Computed values

Within r2SCAN+rVV10, the reaction Si-H* + SiHCl3 → Si-SiHCl2* + HCl (ligand exchange on a hydrogen-ended surface) on Si(100) (2×1) surface with two H per dimer, one on each dimer atom (1.18 nm² cell) is found to have an interatomic distance of the newly created Si-Si bond in the reaction product of 2.34 Å.